ordered In0.5Ga0.5Se (No. 160) was studied in rVV10, where its minimum optical phonon frequency ω_min at the Γ point (imaginary modes negative) equals 45.15 cm^-1. PdNi (P-3m1) was studied in PET-OMat-S (machine-learned potential), where its minimum optical phonon frequency ω_min at the Γ point (imaginary modes negative) equals 63.90 cm^-1. Within DFT (PBEsol), MoCo3 (Pm-3m) (on the lattice of TaCo3) is found to have a minimum optical phonon frequency ω_min at the Γ point (imaginary modes negative) of 154.5 cm^-1. Within PET-OMAD-S (machine-learned potential), Cd2AuAg (Fm-3m) is found to have a minimum optical phonon frequency ω_min at the Γ point (imaginary modes negative) of 82.52 cm^-1. Within SevenNet-l3i5 (machine-learned potential), Au1 In3 Ni2 (No. 66) is found to have a minimum optical phonon frequency ω_min at the Γ point (imaginary modes negative) of 31.43 cm^-1. As1 Ga4 P2 Sb1 (No. 111) was studied in DFT (PBEsol), where its minimum optical phonon frequency ω_min at the Γ point (imaginary modes negative) equals 69.93 cm^-1. InGaP2 (Pmn21) (-1.5% biaxial strain in the (001) plane) was studied in r2SCAN meta-GGA, where its minimum optical phonon frequency ω_min at the Γ point (imaginary modes negative) equals 63.59 cm^-1, its mean electronic dielectric constant ε∞ equals 9.535 and its static refractive index n(0) averaged over directions equals 3.088. Ge1 N2 Zn1 (No. 160) was studied in PET-OMat-S (machine-learned potential), where its minimum optical phonon frequency ω_min at the Γ point (imaginary modes negative) equals 122.5 cm^-1. C3 Ge5 (No. 156) was studied in PET-OMAD-S (machine-learned potential), where its minimum optical phonon frequency ω_min at the Γ point (imaginary modes negative) equals 35.11 cm^-1. Within DFT (PBE), Se1 Te2 Zn3 (No. 156) is found to have a minimum optical phonon frequency ω_min at the Γ point (imaginary modes negative) of 38.89 cm^-1. Within PBE+D3(BJ), GeSSe (P3m1) (+1% uniaxial strain along [1-100], other dimensions held) is found to have a minimum optical phonon frequency ω_min at the Γ point (imaginary modes negative) of 146.6 cm^-1. Within Stillinger-Weber (force field), ordered HgSe0.2Te0.8 (No. 160) is found to have a minimum optical phonon frequency ω_min at the Γ point (imaginary modes negative) of 21.88 cm^-1.